DFT results

Q: What does r2SCAN ΔSCF on r2SCAN+rVV10 geometries give for a C atom (in CH3Ga; bonded to 3 H and Ga) of reacted GaMe3 (split into CH3Ga (on Rh) and 2 × CH3 (on Rh)) on adsorbate-free Rh(111) (adsorbate coverage of 1.01 per nm²) (remark: not checked against measurements; other products may be lower)?
A: The C 1s core-level shift relative to C bonded to 3 H and Ga in gas-phase GaMe3, with the work function of the adsorbate-free surface added is -0.68 eV, the initial-state part of the C 1s shift (relative to C bonded to 3 H and Ga in gaseous GaMe3, after adding the adsorbate-free surface's work function) is 1.45 eV and the final-state (screening) part of the C 1s shift (relative to C bonded to 3 H and Ga in gaseous GaMe3, after adding the adsorbate-free surface's work function) is -2.13 eV.

Task: estimate the PBEsol ΔSCF on r2SCAN+rVV10 geometries result for a C atom (in CO; bonded to O, and to 2 Si of the surface) of reacted CO (inserted into a surface Si-Si bond) on (2×1)-reconstructed Si(100) surface with each dimer atom capped by one H (adsorbate coverage of 0.85 per nm²) (remark: not checked against measurements; other products may be lower; less sure, as electrons probably drifted into a level that the hole pulls down).
Answer: C 1s core-level shift with respect to O-bound C in gaseous CO -6.12 eV

Q: What does r2SCAN ΔSCF on r2SCAN+rVV10 geometries give for a C atom (bonded to 2 H, O and C) of intact adsorbed BuOH on amorphous HfO<sub>2</sub> surface at a coverage of 6.7 OH per nm² (adsorbate coverage of 0.84 per nm²) (remark: not checked against measurements; one small patch, and a learned potential made the glass)?
A: The core-level C 1s binding-energy shift (relative to C bonded to 2 H, O and C in gaseous BuOH) is -0.73 eV, the initial-state part of the C 1s shift (relative to C bonded to 2 H, O and C in gaseous BuOH) is 0.48 eV and the final-state (screening) part of the C 1s shift (relative to C bonded to 2 H, O and C in gaseous BuOH) is -1.21 eV.

Task: estimate the HSE06 ΔSCF on r2SCAN+rVV10 geometries result for a C atom (in a molecule with no bond to the surface; bonded to H, C and 2 Co) of intact adsorbed dicobalt hexacarbonyl tert-butylacetylene on amorphous SiO<sub>2</sub> surface at a coverage of 4.1 OH per nm² (adsorbate coverage of 0.69 per nm²) (remark: not checked against measurements; one small patch, and a learned potential made the glass; the surface is metastable, as it has a lower form).
Answer: core-level C 1s binding-energy shift (relative to C bonded to H, C and 2 Co in gaseous CCTBA) -0.60 eV

Task: estimate the HSE06 ΔSCF on r2SCAN+rVV10 geometries result for a C atom (in C4H12NSi; bonded to 3 H and C; one of 3 alike) of the adsorbed product of the step O-H* + SiH2(NHtBu)2 → O-SiH2(NHtBu)* + tBuNH2 on hydroxylated α-Al2O3(0001), with 15.3 bridging OH per nm² (coverage 0.73 per nm²) (remark: not checked against measurements; the product may have lower forms).
Answer: core-level C 1s binding-energy shift (relative to C bonded to 3 H and C in gaseous SiH2(NHtBu)2) -0.69 eV

Task: estimate the PBEsol ΔSCF on r2SCAN+rVV10 geometries result for a C atom (bonded to 3 H and C) of intact adsorbed BuNH2 on Ru(0001) with 1 ML of H in fcc sites (adsorbate coverage of 0.99 per nm²) (remark: not checked against measurements; the hole is probably overscreened in this small cell).
Answer: core-level C 1s binding-energy shift (relative to C bonded to 3 H and C in gaseous BuNH2, after adding the adsorbate-free surface's work function) -0.57 eV

Task: estimate the RPBE ΔSCF on r2SCAN+rVV10 geometries result for a C atom (bonded to 3 H and O) of intact adsorbed SiMe3(OMe) on p(2×2)-O/Ir(111) (0.25 ML, fcc hollow) (adsorbate coverage of 0.98 per nm²) (remark: not checked against measurements; a bond of the surface opens).
Answer: core-level C 1s binding-energy shift (relative to C bonded to 3 H and O in gaseous SiMe3(OMe), after adding the adsorbate-free surface's work function) -0.98 eV

Task: estimate the r2SCAN ΔSCF on r2SCAN+rVV10 geometries result for a C atom (bonded to 3 H and Al, and to Ni of the surface; C-Al 2.14 Å, C-surface Ni 2.15 Å) of intact adsorbed AlMe3 on clean NiSi(010) (Pnma setting, b the shortest axis) (adsorbate coverage of 0.89 per nm²) (remark: not checked against measurements; the thin slab distorts; the surface is metastable, as it has a lower form; at best metastable, as a reacted form is lower).
Answer: C 1s binding energy plus the adsorbate-free surface's work function, minus the 1s binding energy of C bonded to 3 H and Al in gaseous AlMe3 -0.99 eV, initial-state part of the C 1s shift (relative to C bonded to 3 H and Al in gaseous AlMe3, after adding the adsorbate-free surface's work function) 1.83 eV and final-state (screening) part of the C 1s shift (relative to C bonded to 3 H and Al in gaseous AlMe3, after adding the adsorbate-free surface's work function) -2.82 eV

Task: estimate the PBEsol ΔSCF on r2SCAN+rVV10 geometries result for a C atom (in C4H10Al; bonded to 2 H, C and Al; one of 2 alike) of reacted AlEt3 (split into C4H10Al (on Ge) and C2H5 (on Si)) on Si<sub>0.5</sub>Ge<sub>0.5</sub>(100)-(2×1):H with one H per dimer atom (adsorbate coverage of 0.82 per nm²) (remark: not checked against measurements; one random arrangement of the alloy; other products may be lower).
Answer: C 1s chemical shift referenced to C attached to 2 H, C and Al in triethylaluminum (TEA) vapor -0.97 eV

Q: What does r2SCAN ΔSCF on r2SCAN+rVV10 geometries give for a C atom (in C11H13Hf; bonded to H, 2 C and Hf; one of 10 alike) of reacted HfCp2Me2 (split into C11H13Hf (on O) and CH3 (on Mo)) on (110) surface of molybdenum with a 2×1 superstructure of oxygen in threefold hollows at half-monolayer coverage (adsorbate coverage of 0.89 per nm²) (remark: not checked against measurements; other products may be lower)?
A: The core-level C 1s binding-energy shift (relative to C bonded to H, 2 C and Hf in gaseous HfCp2Me2, after adding the adsorbate-free surface's work function) is -0.45 eV, the initial-state part of the C 1s shift (relative to C bonded to H, 2 C and Hf in gaseous HfCp2Me2, after adding the adsorbate-free surface's work function) is 1.22 eV and the final-state (screening) part of the C 1s shift (relative to C bonded to H, 2 C and Hf in gaseous HfCp2Me2, after adding the adsorbate-free surface's work function) is -1.67 eV.

Q: What does r2SCAN ΔSCF on r2SCAN+rVV10 geometries give for a C atom (bonded to H and 2 C, and to Ga of the surface) of intact adsorbed InCp on amorphous InGaZnO4 with 6.9 OH per nm² (coverage 0.86 per nm²) (remark: not checked against measurements; one small patch, and a learned potential made the glass; the surface is metastable, as it has a lower form; partly dissociated, with a bond stretched by over 18%)?
A: The core-level C 1s binding-energy shift (relative to C bonded to H, 2 C and In in gaseous InCp) is -1.26 eV, the initial-state part of the C 1s shift (relative to C bonded to H, 2 C and In in gaseous InCp) is -0.06 eV and the final-state (screening) part of the C 1s shift (relative to C bonded to H, 2 C and In in gaseous InCp) is -1.20 eV.

Task: estimate the r2SCAN ΔSCF on r2SCAN+rVV10 geometries result for a C atom (in C2H5Zn; bonded to 2 H, C and Zn, and to Si of the surface) of reacted ZnEt2 (split into C2H5Zn (on N and Si) and C2H5 (on Si)) on clean β-Si<sub>3</sub>N<sub>4</sub>(0001) slab (adsorbate coverage of 0.67 per nm²) (remark: not checked against measurements; the surface is metastable, as it has a lower form; other products may be lower).
Answer: core-level C 1s binding-energy shift (relative to C bonded to 2 H, C and Zn in gaseous ZnEt2) 0.73 eV, initial-state part of the C 1s shift (relative to C bonded to 2 H, C and Zn in gaseous ZnEt2) 2.06 eV and final-state (screening) part of the C 1s shift (relative to C bonded to 2 H, C and Zn in gaseous ZnEt2) -1.33 eV

Q: What does HSE06 ΔSCF on r2SCAN geometries give for C on As's site next to interstitial H in zinc-blende GaAs (F-43m) (charge 0, atom: C with 1 H at 1.11 Å and 3 Ga at 2.03 to 2.04 Å, part of the defect) (remark: such values missed their lab check; one k-point can split like atoms by about 0.3 eV)?
A: The ΔE<sub>B</sub>(C 1s) relative to C_As (q = -1) is 0.30 eV.

Q: What does HSE06 ΔSCF on r2SCAN+rVV10 geometries give for a C atom (bonded to 3 H and Al) of intact adsorbed AlMe2Cl on bare (10-10) face of AlN (adsorbate coverage of 1.08 per nm²) (remark: not checked against measurements; at best metastable, as a reacted form is lower)?
A: The chemical shift of the carbon 1s binding energy relative to carbon bound to 3 H and Al in vapour-phase dimethylaluminium chloride is -1.18 eV.

Task: estimate the HSE06 ΔSCF on r2SCAN+rVV10 geometries result for a C atom (in C5H9O2; bonded to 2 O and C) of reacted tBuCOOH (split into C5H9O2 (on Zr) and H (on O)) on hydroxylated monoclinic ZrO2(-111), with 4.5 bridging OH per nm² (coverage 0.75 per nm²) (remark: not checked against measurements; other products may be lower; less sure, as electrons probably drifted into a level that the hole pulls down).
Answer: core-level C 1s binding-energy shift (relative to C bonded to 2 O and C in gaseous tBuCOOH) -1.44 eV

Task: estimate the PBEsol ΔSCF on r2SCAN+rVV10 geometries result for a C atom (bonded to 3 H and O) of intact adsorbed SiMe3(OMe) on bare (110) face of RuAl (adsorbate coverage of 1.00 per nm²) (remark: not checked against measurements; at best metastable, as a reacted form is lower).
Answer: core-level C 1s binding-energy shift (relative to C bonded to 3 H and O in gaseous SiMe3(OMe), after adding the adsorbate-free surface's work function) -1.06 eV

Task: estimate the r2SCAN ΔSCF on r2SCAN+rVV10 geometries result for a C atom (in C9H21O6Ti; bonded to H, O and 2 C; one of 2 alike) of the adsorbed product of the step O-Ti(OiPr)3* + O3 → O-Ti(OiPr)2(OCMe2-OOOH)* (earlier: Ti(OiPr)4 binds at O-H and loses OiPr as iPrOH) on hydroxylated anatase TiO2(001), with 4.7 terminal OH per nm² (coverage 0.78 per nm²) (remark: not checked against measurements; the real surface's full reconstruction is left out; the product may have lower forms).
Answer: core-level C 1s binding-energy shift (relative to C bonded to H, O and 2 C in gaseous Ti(OiPr)4) -0.60 eV, initial-state part of the C 1s shift (relative to C bonded to H, O and 2 C in gaseous Ti(OiPr)4) 0.33 eV and final-state (screening) part of the C 1s shift (relative to C bonded to H, O and 2 C in gaseous Ti(OiPr)4) -0.93 eV